Calculations on Mg_4 adsorbed on TMS-functionalized α-cristobalite SiO2(101) (2.4 O-TMS and 2.4 OH groups per nm²) (minimum-energy piled-up or vertical arrangement) with r2SCAN+rVV10 yield a minimum Mg–Mg distance within the cluster of 3.04 Å, a closest contact with a surface H atom of 3.25 Å, a sum of the Bader charges of the cluster atoms of 0.14 e, a Σm_Hirshfeld over the cluster atoms (spin only) of 0.0 μB and an adhesion energy from a single-point free-cluster reference at the supported geometry (positive if bound) of 0.29 eV.